compound  functional  remark  resistance-area product [fΩ m²]  electron reflection coefficient R (mean), (110) side incidence [%]  electron reflection coefficient R (mean), (7-10) side incidence [%]  Landauer conductance per unit area [×10¹⁵ S/m²]
Σ5 (110)/(7-10)[001] asymmetric tilt grain boundary in bcc Ta  PBEsol with spin–orbit coupling + Landauer transport  the same calculation in r2SCAN missed its lab check; may depend on the cell's size  0.778  57.3  58.8  0.7458